{"compound": "CsK4Pu3O12", "space_group": "C2/m", "method": "r2SCAN+U", "mean Bader charge (Cs) [e]": 0.90, "mean Bader charge (K) [e]": 0.87, "mean Bader charge (Pu) [e]": 2.72, "mean Bader charge (O) [e]": -1.05}
{"compound": "RbLiAc2S4", "space_group": "Cmcm, orthorhombic", "method": "r2SCAN+rVV10", "mean Bader charge (Rb) [e]": 0.83, "mean Bader charge (Li) [e]": 0.88, "mean Bader charge (Ac) [e]": 2.06, "mean Bader charge (S) [e]": -1.46}
{"compound": "La6NiBi2", "space_group": "P-62m, hexagonal", "method": "r2SCAN+rVV10", "mean Bader charge (La) [e]": 0.86, "mean Bader charge (Ni) [e]": -1.77, "mean Bader charge (Bi) [e]": -1.71}
{"compound": "TmAuAl", "space_group": "Pnma, orthorhombic", "method": "r2SCAN", "mean Bader charge (Tm) [e]": 1.65, "mean Bader charge (Au) [e]": -2.96, "mean Bader charge (Al) [e]": 1.31}